| compound | space group | method | volume per atom [Å³/atom] |
|---|---|---|---|
| Au5InF8 | R-3m | DFT (PBEsol) | 15.6 |